At the HSE06 level, Y2GaSi2(100) in Immm (4.0 Å film) shows a calculated VBM–CBM gap of 0.00 eV.

According to r²SCAN-L, a (10-10)-cut slab of Sr2Pt3Zn6 (about 13 Å thick (on the ordered crystal's own axes)) has a calculated VBM–CBM gap of 0.00 eV.

At the HISS+SOC level, SnHg3Se4 in Pmn2_1 shows a calculated VBM–CBM gap of 1.40 eV.

At the r2SCAN level, Rb2TiCl4Br2 in I4/mmm shows a calculated VBM–CBM gap of 2.04 eV.

According to r2SCAN, ZrPd2Zn2(101) in P4/mbm (10.6 Å film) has a calculated VBM–CBM gap of 0.00 eV.

At the HISS+SOC level, a (001)-cut slab of ordered Sc0.6Ga0.4N (about 8 Å thick ({110} on the underlying cubic axes), with As for the outermost N) shows a calculated VBM–CBM gap of 0.00 eV.

According to HSE06, Sc5Au4In(101) in P4/mmm (6.6 Å film) has a calculated VBM–CBM gap of 0.00 eV.

According to HISS, Ba2PbF6(001) in Immm (19.2 Å film) has a calculated VBM–CBM gap of 6.15 eV.

At the PBEsol level, the (100) surface of TaTi2Si3 in P2/m (5.6 Å film) shows a calculated VBM–CBM gap of 0.00 eV.

At the HSE06 level, Cu2HgGeSTe3 in Cm (remark: doubtful) shows a calculated VBM–CBM gap of 0.40 eV.

At the HISS level, ordered TiSnS0.5Se3.5 in Cm shows a calculated VBM–CBM gap of 0.00 eV.

According to LDA, ZrNb2Mo(110) in P4/mmm (6.8 Å film) has a calculated VBM–CBM gap of 0.00 eV.

At the r²SCAN+D3(BJ)+SOC level, In3Ga2As3Sb2 in Imm2 (remark: doubtful: so small a gap may close between the k-points) shows a calculated VBM–CBM gap of 0.03 eV.

According to r²SCAN+SOC, W2IrRh in P4/mmm has a calculated VBM–CBM gap of 0.00 eV.

According to mTASK, ZrPtAl in P-62m has a calculated VBM–CBM gap of 0.00 eV.

According to N12-SX, MgBe2Zn2S5(11-20) in R3m (3.7 Å film) has a calculated VBM–CBM gap of 4.50 eV.

According to HSE06, Sr3In4Ge2(110) in C2/m (17.2 Å film) has a calculated VBM–CBM gap of 0.00 eV.

According to HSEsol, NiTa2O6 in P42/mnm has a calculated VBM–CBM gap of 4.19 eV.

According to HSE06, a (100)-cut slab of LaAg2Zn2 (about 8 Å thick (on the ordered crystal's own axes), with Cu for the outermost Ag) has a calculated VBM–CBM gap of 0.00 eV.

At the HSE06 level, V4AgGaC2 in P-6m2 shows a calculated VBM–CBM gap of 0.00 eV.

At the sX-LDA level, Hf2SiGe in P4/mmm shows a calculated VBM–CBM gap of 0.00 eV.

At the r2SCAN level, the (100) surface of ZrRuAl in Cmcm (6.1 Å film) shows a calculated VBM–CBM gap of 0.00 eV.

According to HSE06, the (001) surface of Ni4Cu4Zn in I4/mmm (7.1 Å film) has a calculated VBM–CBM gap of 0.00 eV.

At the HSE06 level, W2Mo4RuIr in Pmmm shows a calculated VBM–CBM gap of 0.00 eV.

At the HSE06 level, the (110) surface of HfRuCoAl in F-43m (6.5 Å film) shows a calculated VBM–CBM gap of 0.00 eV.

According to PBEsol+DMFT, layered perovskite Sr2RuO4 in I4/mmm has a calculated VBM–CBM gap of 0.00 eV.

At the BLYP level, Ti3RhZn2(110) in P4mm (4.4 Å film) shows a calculated VBM–CBM gap of 0.00 eV.

According to r²SCANh, CsNaPH in P3m1 has a calculated VBM–CBM gap of 1.97 eV.

According to PBEsol, KHS(11-20) in R3m (12.3 Å film) (remark: doubtful: this method may have relaxed the cell to another structure than the given one) has a calculated VBM–CBM gap of 3.16 eV.

At the HSE06 level, Lu2ZrO5(010) in Cmcm (10.9 Å film) shows a calculated VBM–CBM gap of 4.36 eV.

According to HSE06, NiAgCu2(11-20) in R-3m (7.9 Å film) has a calculated VBM–CBM gap of 0.00 eV.

According to HSE06, Sr4PbSe5(100) in I4/m (14.7 Å film) has a calculated VBM–CBM gap of 2.49 eV.